Calculated properties

r2SCAN on HSE06 geometries gives Al-site Be (Be_Al) in wurtzite AlN (charge 0, spin 1/2, about C3v symmetry, nucleus: Al with 4 N at 1.87 to 1.90 Å, 1.89 Å from the atom with the most spin, mean of 3 alike) a quadrupole coupling eQVzz/h of ²⁷Al of 4.74 MHz and a net spin on the atom (in its Voronoi cell) of -0.003 electrons.
PBEsol on HSE06 geometries gives O-site N paired with a Cu interstitial (N_O–Cuᵢ) in α-Al₂O₃ (charge +2, spin 1, about C1 symmetry, nucleus: Al with 5 O at 1.81 to 2.03 Å, 1 N at 1.95 Å and 1 Cu at 2.26 Å, 2.26 Å from the atom with the most spin) a quadrupole coupling eQVzz/h of ²⁷Al of -7.18 MHz and a net spin on the atom (in its Voronoi cell) of -0.002 electrons.